First-principles data

compound  system  functional  remark  isotropic ²⁹Si hyperfine coupling a [MHz]  axial ²⁹Si hyperfine coupling b (A∥ = a + 2b) [MHz]
Si  pair made of Mn in an interstitial position and Ga at a substitutional site (Mn_i–Ga_Si), charge +1, spin 5/2, about C3v symmetry, nucleus: Si with 3 Si at 2.35 to 2.40 Å, 1 Ga at 2.49 Å and 1 Mn at 2.71 Å, 2.71 Å from the atom with the most spin, mean of 3 alike  PBEsol on HSE06 geometries  the isotropic part lacks core polarization  -4.49  -2.05
4H-SiC  pair made of vanadium at the Si position and Cl at the C position, 4H polytype, charge +1, spin 3/2, on the quasi-cubic site of C and the quasi-cubic site of Si, about Cs symmetry, nucleus: Si with 4 C at 1.85 to 1.93 Å, 2.7 Å from the atom with the most spin, mean of 2 alike  DD-PBE0 on HSE06 geometries  the isotropic part lacks core polarization  -12.6  -0.56